formula & space group & system & method & remark & result \\
\hline
Cl$_{3}$PbRb & P6$_{3}$/mmc & - & r2SCAN+rVV10 & - & shear modulus G 3 GPa; E 9 GPa \\
GeSn$_{2}$Sr$_{5}$ & I4/mcm & - & DFT-r2SCAN & - & V/N 35.3 Å3/atom \\
Cr$_{2}$O$_{6}$W & P321 & - & r2SCAN+U & - & computed lowest direct bandgap 2.10 eV \\
Cr$_{4}$CuS$_{8}$V & F$\bar{4}$3m & start: r²SCAN & spin-polarised G₀W₀@r2SCAN (with PBEsol+U's spin-orbit coupling added) & - & QP gap E$_{g}$ (G0W0/r2SCAN, with spin-orbit interaction) 0.88 eV; CBM spin splitting (G0W0+SOC, r²SCAN starting point) 0.48 eV; energy of the lowest unoccupied d level above the conduction band minimum (G0W0 on r2SCAN, with SOC) 0.00 eV \\
Fe$_{6}$Ga$_{6}$Mn & Immm & - & DFT-r2SCAN & - & total magnetic moment per atom 1.31 μ_B/atom \\
Al$_{4}$Si$_{3}$ & Pmma & - & DFT-r2SCAN & - & total magnetic moment per atom 0.00 μ_B/atom \\
In$_{2}$N$_{3}$Y & Cmc2$_{1}$ & - & r2SCAN+rVV10 & - & computed lowest direct bandgap 1.62 eV \\
C$_{2}$CaO$_{6}$Sn & R$\bar{3}$ & - & DFT-r2SCAN & - & total magnetic moment per atom 0.00 μ_B/atom \\
CrF$_{8}$Ti & P$\bar{1}$ & - & r2SCAN+U+rVV10 & - & ΔH$_{f}$ -3.09 eV/atom \\
AlSi & Pmma & - & DFT-r2SCAN & - & V/N 18.1 Å3/atom \\
SrNbVO6 & P21/c & - & DFT-r2SCAN & - & ΔH$_{f}$ -2.98 eV/atom \\
cubic C1 Mn3 Y1 & Pm-3m, No. 221 & - & DFT-r2SCAN & - & largest atomic magnetic moment 3.00 μB; magnetic polarization J 0.00 T; modulus of the electron spin polarization P(E$_{F}$) 0.00 %; energy change from FM to the most stable non-FM ordering -48.2 meV per magnetic atom \\
AlN$_{5}$Sr$_{3}$W & P2$_{1}$ & - & DFT-r2SCAN & - & computed band-gap energy 2.66 eV \\
Mg$_{18}$O$_{40}$Pb$_{11}$ & C2/m & - & DFT-r2SCAN & - & shear modulus G 49 GPa; E 130 GPa \\
Al$_{4}$Mo$_{3}$Ti$_{9}$ & Pmm2 & - & DFT-r2SCAN & - & V/N 16.1 Å3/atom \\
NaO$_{6}$ReSi & P312 & - & DFT-r2SCAN & - & ρ$_{calc}$ 5.25 g cm⁻³; ΔE vs. competing phases 240 meV/atom; cohesive energy per atom 5.46 eV/atom \\
FRe$_{3}$Se$_{4}$ & C2/m & (111) slab & r2SCAN+rVV10 & may be polar & γ$_{surf}$ 0.46 J/m² \\
layered perovskite MoO$_{4}$Sr$_{2}$ & I4/mmm & - & r2SCAN+rVV10 & - & ΔH$_{f}$ -2.81 eV/atom \\
Co$_{3}$HfMn$_{3}$Ru & R$\bar{3}$m & - & DFT-r2SCAN & - & ΔH$_{f}$ -0.20 eV/atom \\
I$_{6}$TaV & P4$_{2}$/m & - & r2SCAN+U+rVV10 & - & total magnetic moment per atom 0.25 μ_B/atom \\
AlC$_{2}$Fe$_{2}$Nb & P6$_{3}$/mmc & - & DFT-PBEsol & - & shear modulus G 90 GPa; E 238 GPa \\
F$_{15}$H$_{2}$K$_{4}$NOTi$_{2}$ & P1 & - & DFT-r2SCAN & - & ΔH$_{f}$ -2.85 eV/atom \\
FeGeHY & P4/nmm & - & DFT-PBEsol & - & ρ$_{calc}$ 6.60 g cm⁻³; ΔE vs. competing phases -34 meV/atom; total DOS at the Fermi energy 0.21 per eV per atom \\
N$_{4}$SiTi$_{2}$ & Pnma & - & DFT-r2SCAN & - & ΔH$_{f}$ -1.40 eV/atom \\